DFT results

crystal; symmetry; functional; electron effective mass at 13° from the normal to the bc plane [m0]; electron effective mass along b [m0]; electron effective mass at 13° from the c axis [m0]
monoclinic Sn(OH)Cl (tin(II) hydroxychloride); #12; r2SCAN+rVV10; 0.30; 0.43; 0.67